Computed values

Task: estimate the r2SCAN on HSE06 geometries result for Lu on Hf's site next to W on Hf's site in monoclinic HfO2 (P21/c) (charge 0, spin 1/2, about C1 symmetry, nucleus: Hf with 7 O at 2.04 to 2.23 Å, 3.41 Å from the atom with the most spin) (remark: hardly checked against measurements for such a metal; the isotropic part lacks core polarization).
Answer: Hf-177 isotropic HFCC 27.0 MHz and dipolar ¹⁷⁷Hf hyperfine coupling constant T (A∥ = a_iso + 2T) 0.87 MHz